amorphous oxide with a metal composition of In:Ga:Zn = 1:1:2, O atom (bonded to 2 In and 2 Zn; 3.50 Å from the defect) at an O vacancy (charge +2; the missing O was bonded to 1 Ga and 3 Zn; nearest metals Zn at 1.7 Å, Zn at 2.4 Å, Ga at 2.4 Å, Zn at 3.0 Å and Ga at 3.3 Å) by DFT-r2SCAN (remark: such values missed their lab check; a learned potential made the glass; includes a lasting rearrangement of the glass) → ¹⁷O C_Q -2.34 MHz, EFG asymmetry parameter η 0.23
Rh(EtCp)(cod) adsorbed on Rh(211) precovered with 7.9 O per nm², 1.78 nm² cell, cod: 1,5-cyclooctadiene by rev-vdW-DF2 → d$_{min}$(C–Rh), adsorbate C to surface Rh 2.21 Å, length of the longest C-C bond within the adsorbed species 1.54 Å, longest Rh-C bond length in the adsorbate 2.33 Å
(101) surface of α-cristobalite SiO$_{2}$ with a single-silanol density of 4.9 nm⁻², etch step (*NH)SiF3 + HCl(g) → *NH2 + SiClF3(g) (HCl breaking the last Si-N back bond), supercell cross-section 1.63 nm² by r2SCAN+rVV10 (remark: the reference surface relaxed to a lower form; the saddle covers only a later part of the step; charges from the smooth valence density) → transition-state Bader charge q of the reacting nitrogen atom -1.64 e, transition-state Bader charge q of the reacting silicon atom 3.19 e, transition-state Bader charge q of the reacting chlorine atom -0.74 e, transition-state Bader charge q of the reacting hydrogen atom 0.48 e
a-In-Hf-Zn-O (In:Hf:Zn = 3:1:2) containing an H_i defect, site average by HISS (remark: a learned potential made the glass; not checked against measurements; in r2SCAN it would probably ionise first at some sites) → lowest E$_{m}$ for one H jump from metal to metal, charge -1 1.00 eV, lowest saddle-point energy relative to the metal-bound H state for a single hop to a hydroxyl, q = -1 1.26 eV
Pt (space group No. 225), free-standing (111) nanofilm (thickness 0.68 nm), 3-atomic-layer slab, ordered F adsorption on the top side at a coverage of 7.5 × 10¹⁴ atoms/cm² by RPBE on rescaled PBEsol geometries (remark: this method missed its lab check on elements' work functions) → (Φ$_{top}$ + Φ$_{bottom}$)/2 6.21 eV
the gas-phase dissociative ionization e⁻ + VCl3(NCO) → VCl3 + NCO⁺ + 2 e⁻ by CCSD(T)//ωB97X-D3(BJ) (remark: not checked against measurements; some of this molecule's thresholds have a large triples correction) → minimum energy thermochemically required for the reaction at 0 K 15.12 eV
amorphous In-Ga oxide (In:Ga = 3:1), H atom (of a hydroxyl; nearest O at 0.970 and 2.29 Å; its O has In at 2.21 Å (which has 5 O), In at 2.24 Å (6 O), In at 2.25 Å (6 O)) at an O vacancy holding two H (charge +2; as one H on metal and a hydroxyl; the missing O was bonded to 3 In and 1 Ga; nearest metals In at 2.1 Å, Ga at 2.2 Å, In at 2.2 Å, In at 2.5 Å and In at 3.4 Å) by LAK on r2SCAN geometries (remark: such values missed their lab check, which had only other elements; a learned potential made the glass) → C_Q(²H) 0.290 MHz, EFG asymmetry parameter η 0.03
gaseous HfCl3(dmp), name: trichloro(3-dimethylaminopropyl)hafnium by G0W0@ωB97X-D3(BJ)//ωB97X-D3(BJ) (remark: not checked against measurements) → vertical ionization energy from occupied level 19 (counted from the HOMO, degenerate levels as one) 20.9 eV, vertical ionization energy from occupied level 20 (counted from the HOMO, degenerate levels as one) 22.6 eV, vertical ionization energy from occupied level 21 (counted from the HOMO, degenerate levels as one) 23.8 eV, vertical ionization energy from occupied level 22 (counted from the HOMO, degenerate levels as one) 23.9 eV, vertical ionization energy from occupied level 23 (counted from the HOMO, degenerate levels as one) 24.5 eV, vertical ionization energy from occupied level 24 (counted from the HOMO, degenerate levels as one) 24.8 eV
gaseous NbOBr3, name: tribromooxoniobium by G0W0@ωB97X-D3(BJ)//ωB97X-D3(BJ) (remark: not checked against measurements) → vertical ionization energy from occupied level 7 (counted from the HOMO, degenerate levels as one) 13.9 eV, vertical ionization energy from occupied level 8 (counted from the HOMO, degenerate levels as one) 14.0 eV, vertical ionization energy from occupied level 9 (counted from the HOMO, degenerate levels as one) 24.4 eV, vertical ionization energy from occupied level 10 (counted from the HOMO, degenerate levels as one) 28.0 eV
clean ($\bar{1}$11) face of HfO$_{2}$ in the monoclinic phase, surface Hf atom (bonded to 6 O, and to Cl of the adsorbate; 1.4 Å below the adsorbate-free surface's top heavy atom; Hf-O 2.07 to 2.13 Å, Hf-adsorbate Cl 2.93 Å; one of 2 alike) beside the adsorbed product of the step SiCl3* → SiCl2* + Cl* (earlier: Si2Cl6 dissociates at its bond to SiCl3; SiCl3 = trichlorosilyl), θ = 0.76 nm⁻² by PBEsol ΔSCF on r2SCAN+rVV10 geometries (remark: its lab check passed, but had no case like this; its calibration, in a metal, may not carry over; the product may have lower forms; less sure for a transition metal in a compound) → Hf 4f7/2 core-level binding energy (CLBE, from the surface's pre-adsorption vacuum level, aligned to one measured peak) 21.31 eV
the aqueous conversion of [Bi(C2H3O2)2(H2O)5]⁺ (distorted dodecahedral, singlet, ligand bound by 3 carboxyl O) to [Bi(C2H3O2)2(H2O)4]⁺ (dodecahedral, singlet, ligand bound by 4 carboxyl O), balanced by liquid water; ligand, in any protonation state: acetate by PBE0-D3(BJ)/SMD//B3LYP-D4 with no outer waters (remark: not checked against measurements) → standard Gibbs energy change (ΔG°, 25 °C) -12.3 kJ mol⁻¹
β-Si$_{3}$N$_{4}$, substitutional vanadium impurity at the Si site, charge -1, spin 1, about Cs symmetry, nucleus: N with 2 Si at 1.68 Å and 1 V at 1.88 Å, 1.88 Å from the atom with the most spin by DFT-HSE06 → p contribution to the site's PAW-sphere spin magnetisation -0.014 electrons
amorphous oxide with a metal composition of In:Ga:Zn = 1:1:4, metal with a share of the trapped electrons at an O vacancy holding one H (charge -1; with two electrons trapped on metals) by LAK ΔSCF on r2SCAN geometries (remark: not checked against measurements; a learned potential made the glass; without the cell's charged background, about 0.2 eV higher per unit of positive charge; most sites may ionize in a larger cell; some sites include a lasting rearrangement of the glass; most sites are probably less stable than at charge +1) → mean In 3d core-level binding-energy shift over 15 In sites (relative to the In mean in the defect-free film) -0.54 eV, lowest In 3d binding energy shift among 15 In sites with respect to the In average in the defect-free film -0.97 eV, highest In 3d core-level shift among 15 In sites, relative to the mean In 3d binding energy of the defect-free film -0.01 eV, site-averaged In 3d CLS in 3-fold oxygen coordination (5 sites, site BE minus mean In BE in the defect-free film) -0.53 eV, site-averaged In 3d CLS in 4-fold oxygen coordination (7 sites, site BE minus mean In BE in the defect-free film) -0.59 eV, mean Zn 2p core-level binding-energy shift over 14 Zn sites (relative to the Zn mean in the defect-free film) -0.02 eV
ordered GeSe0.25S0.75 (space group #2), substitutional gadolinium on the germanium site, alloy with ordered site occupancy, 2i crystallographic site with 3 adjacent sulfur atoms, 2.44 Å away on average by DD-RSH-CAM → shortest Gd–S bond length, q = +1 2.76 Å, Gd displacement from the ideal lattice site, charge state +1 0.49 Å
reaction Si$_{2}$Cl$_{6}$* → SiCl$_{2}$SiCl$_{3}$* + Cl* on Si-terminated CoSi$_{2}$(111) precovered with 2.7 (EtCp) per nm², cell cross-section 1.49 nm^2 by harmonic transition-state theory on optB88-vdW//rev-vdW-DF2 (remark: the same calculation in rev-vdW-DF2 missed its lab check on clean surfaces' barriers; the barrier may be too high, as the path starts above the reactants' lowest state; the layer rearranges into a higher form than its reference, and a lower one may exist; the barrier may be too low, as DFT didn't follow the whole path; may be too fast, as any rise to the separated fragments isn't counted) → log10 of the rate constant of the forward reaction in s⁻¹ at 200 °C -3.2, log10 of the rate constant of the forward reaction in s⁻¹ at 300 °C -0.3, log10 of the rate constant of the forward reaction in s⁻¹ at 400 °C 1.7, log₁₀ of the reaction probability per gas-surface collision at 300 °C, without blocking by the layer -12.3
underdense amorphous InGaZnO$_{4}$ of density 5.24 g/cm³, Zn atom (with a share of the trapped electrons; neighbours O at 1.89 and 1.95 Å; nearest metal Zn at 2.56 Å; 1.77 Å from the defect) at an O vacancy with one H 3.7 Å away (charge -1; as H on metal; the missing O was bonded to 1 In and 2 Zn; the metals nearest to the vacant site are In at 1.7 Å, Zn at 1.8 Å, Zn at 1.9 Å, Zn at 2.5 Å and Zn at 3.2 Å) by LAK ΔSCF on r2SCAN geometries (remark: not checked against measurements; a learned potential made the glass; metals trap two of the electrons, and in HSE06 such forms are almost never as stable as charge +1; without the cell's charged background, about 0.2 eV higher per unit of positive charge) → Zn 2p core-level binding energy shift relative to the Zn average in the defect-free film 0.11 eV
AlH(CH$_{3}$)$_{2}$* → Al(CH$_{3}$)$_{2}$* + H* over Al-terminated RuAl(100) in the presence of 6.5 CH$_{3}$ per nm², cell cross-section 1.07 nm^2 by rev-vdW-DF2 (remark: this method missed its lab check on clean surfaces' barriers; the barrier may be too high, as the path starts above the reactants' lowest state; the layer rearranges into a higher form than its reference, and a lower one may exist) → barrier height from the adsorbed reactant to the transition state 1.51 eV, transition-state energy referenced to the vapour-phase reactant 0.29 eV, ΔΔE_TS (covered − clean, each vs. gas phase) 1.20 eV
amorphous In-Ga-Zn oxide (In:Ga:Zn = 2:1:3), O atom (bonded to 1 In, 1 Ga and 2 Zn; 3.71 Å from the defect) at interstitial H (charge -1; as H on metal; nearest metals In at 1.9 Å, In at 2.5 Å, In at 2.5 Å, Zn at 2.5 Å and Ga at 2.7 Å) by DFT-r2SCAN (remark: such values missed their lab check; a learned potential made the glass; usually not the lowest form at this charge) → ¹⁷O C_Q 1.71 MHz, EFG asymmetry parameter η 0.80
a-ZrF$_{4}$, reaction Zr* + 4 F* + 4 Al(CH3)3(g) → Zr vacancy + Zr(CH3)4(g) + 4 AlF(CH3)2(g) at a top Zr atom (originally bonded to 6 F), 1.39 nm^2 surface supercell by r2SCAN+rVV10 (remark: this method missed its lab check on which materials etch; one site of one small amorphous model) → overall reaction energy per removed atom 4.30 eV
NH$_{2}$ adsorbed on Ru(10$\bar{1}$5) precovered with 0.6 cymene per nm², 1.69 nm² cell, cymene: p-cymene by RPBE//rev-vdW-DF2 (remark: the same calculation in rev-vdW-DF2 missed its lab check on clean surfaces; the search may have missed a lower arrangement of the layer; the clean surface's cell may differ in width) → adsorption energy difference from the bare surface (positive if weaker) 0.11 eV
wet-etch step in which H$_{2}$SO$_{4}$ in water breaks the Ti-O bond of the TiO$_{2}$ cluster model Ti(OH)$_{3}$-OTi(OH)$_{3}$, 1 M pre-complexed etchant, +3 explicit H2O, new metal-ligand bond forms first by ωB97M-V/SMD//B3LYP-D4 (remark: this method missed its lab check; the change with temperature is unreliable; the metal has fewer neighbors than in many solids, so may react far more easily than its film; the metal may hold too few waters; ωB97M-V's barriers on metals are below measured ones; forms with a further bridge, which can be much lower, were left out) → log10 of the reaction rate per bond in 1/s from the Eyring equation at 80 °C with the preassociated etchant complex at 1 M 7.0, maximum Gibbs energy rise from the reactants or any minimum to a later transition state at 160 °C 42.7 kJ mol⁻¹, log10 of the reaction rate per bond in 1/s from the Eyring equation at 160 °C with the preassociated etchant complex at 1 M 7.8
amorphous Ga-Zn oxide (Ga:Zn = 5:1), O atom (neighbours Ga at 1.82 Å (which has 4 O), Ga at 1.91 Å (5 O), Ga at 2.01 Å (6 O)), defect-free, quenched sample 7 by LAK ΔSCF on r2SCAN geometries (remark: not checked against measurements; a learned potential made the glass) → O 1s core-level binding energy shift relative to the O average in the defect-free film -0.54 eV
amorphous In-Ga-Zn oxide (In:Ga:Zn = 1:4:1), Zn atom (bonded to 4 O at 1.87 to 2.26 Å), defect-free, quenched sample 4 by HSE06 on r2SCAN geometries (remark: such values missed their lab check; a learned potential made the glass) → nuclear quadrupole coupling constant C_Q of ⁶⁷Zn -39.2 MHz
C on Si's site near the interface of Al2O3 on 4H-SiC(0001), 1.0 Å into the 4H-SiC from interface 1, the Si face, (0001), of 4H-SiC against Al2O3, at a site bonded to 3 C + 1 O, Fermi level at the VBM of 4H-SiC, against graphite and Si by HISS (remark: one site in one model; includes a wider rearrangement of the stack; not checked against measurements) → formation energy of the defect with charge q = +2 3.93 eV, formation energy of the defect with charge q = 0 4.38 eV, formation energy of the defect with charge q = -1 8.37 eV
amorphous oxide with a metal composition of In:Ga:Zn = 1:3:6, Ga atom (with a share of the trapped electrons; neighbours O at 1.86, 1.87 and 1.96 Å; nearest metal Zn at 2.46 Å; 1.39 Å from the defect) at an O vacancy (charge 0; the missing O was bonded to 1 Ga and 3 Zn; nearest metals Ga at 1.4 Å, Zn at 1.7 Å, Zn at 1.8 Å, Zn at 2.5 Å and Zn at 3.5 Å) by LAK ΔSCF on r2SCAN geometries (remark: not checked against measurements; a learned potential made the glass) → Ga 2p core-level binding energy shift relative to the Ga average in the defect-free film -0.78 eV
diamond cubic Si, substitutional Se complexed with substitutional B (Se$_{Si}$–B$_{Si}$), charge 0, spin 1/2, about Cs symmetry, nucleus: Si with 4 Si at 2.36 Å, 5.85 Å from the atom with the most spin, mean of 4 alike by r2SCAN on HSE06 geometries (remark: probably depends on the cell's size; the isotropic part lacks core polarization) → Fermi-contact hyperfine coupling a for silicon-29 -14.7 MHz, axial component b of the ²⁹Si hyperfine tensor (A∥ = a + 2b) -0.42 MHz
B1 MgO, substitutional F impurity at the O site complexed with a substitutional F impurity at the O site (F$_{O}$–F$_{O}$), charge +1, spin 1/2, about D2h symmetry, nucleus: Mg with 5 O at 2.04 to 2.10 Å and 1 F at 2.19 Å, 3.09 Å from the atom with the most spin, mean of 4 alike by DFT-HSE06 (remark: this charge is never the stable one; the isotropic part lacks core polarization) → ²⁵Mg Fermi contact term a$_{iso}$ -10.5 MHz, b(²⁵Mg) = (A∥ − a)/2 -0.34 MHz
silicon dangling bond backed by one germanium, one oxygen and one silicon atom near the interface of HfO$_{2}$/SiO$_{2}$ on Si$_{0.5}$Ge$_{0.5}$(001) strained to the silicon lattice, 0.7 Å into the Si0.5Ge0.5 from interface 1, the upper (001) face of Si0.5Ge0.5 against SiO2, total charge 0, reaction: Si• + NH3 → Si-NH2 + H by LC-ωPBE + transition-state theory with a kT/h prefactor (remark: one path at one site in one model; the molecule starts bonded to another atom; the released atom ends up bonded, not free; more than one step, with one saddle converged; not checked against measurements) → decadic logarithm of the forward rate constant in 1/s, corrected for zero-point energy, at 125 °C -22.3, decadic logarithm of the forward rate constant in 1/s, corrected for zero-point energy, at 400 °C -7.7
elementary step Ta(CH$_{3}$)$_{3}$(NH$_{2}$)Cl$_{2}$(ad) → Ta(CH$_{3}$)$_{2}$(NH$_{2}$)Cl$_{2}$(ad) + CH$_{3}$(ad) on ε-TaN(10$\bar{1}$1) terminated by N atoms by RPBE//rev-vdW-DF2 (remark: a bond is so stretched that an adsorbate may be little more than its pieces; a pose with a barely broken bond is lower; no saddle was found on the path; further bonds break past the saddle) → ΔE$_{max}$ of the proposed path vs. adsorbed reactant 0.00 eV
zinc-blende CdTe (space group F-43m), Pb on Cd's site by r2SCAN+rVV10 with HSE06 band edges (remark: spin-orbit coupling matters here, and is left out) → transition level ε(+/0) measured from the VBM 0.53 eV, transition level ε(+/0) measured down from the CBM 1.04 eV
Bi_W substitutional defect in amorphous Ta$_{40}$W$_{35}$Si$_{25}$, site average by DFT-r2SCAN (remark: a learned potential made the glass) → net Bader charge of Bi -0.41 e, Bader atomic volume of Bi 21.1 Å3, magnetic moment per Bi atom 0 μ_B, separation of the bismuth atom from its closest neighbor 2.65 Å
(111)-oriented polar orthorhombic Hf$_{0.5}$Zr$_{0.5}$O$_{2}$ (space group Pca2_1) between short-circuited (0001)-oriented ruthenium electrodes, 6-cation-plane ordered-alloy film, hcp Ru electrodes strained to the film's in-plane lattice, abrupt monodomain model, P referenced to cubic fluorite, top electrode's interfacial plane replaced by W, polarization directed away from the top interface by r2SCAN+rVV10 (remark: not checked against measurements) → fraction of the bulk out-of-plane polarization retained at the center of the film 115 %